Simulation summary

Task: estimate the GGA-PBEsol result for Ba6ZrTe3Se5 (Fmm2).
Answer: electron effective mass 0.57 m_e

Q: What does GGA-PBEsol give for MgZn3S3Te (P3m1, No. 156)?
A: The elastic constant C44 is 16.54 GPa, the Poisson's ratio (Hill average) is 0.335, the longitudinal speed of sound in a polycrystal is 4.709 km/s, the transverse speed of sound in a polycrystal is 2.348 km/s and the elastic Debye temperature is 279.6 K.

Q: What does r2SCAN meta-GGA give for AlNbO4 (F-43m, No. 216) (at 8 GPa)?
A: The volume is 22.0 Å³/atom.

Q: What does GGA-PBEsol give for Ti6Mn4FeRu (I4/mmm, No. 139)?
A: The magnetic moment is 0.17 μB/atom.